DFT results

At the DFT (PBEsol) level, monoclinic As1 Ca12 N4 P3 [No. 6] shows a mean distance from As to its 12 nearest neighbours of 3.339 Å and a mean distance from P to its 12 nearest neighbours of 3.319 Å.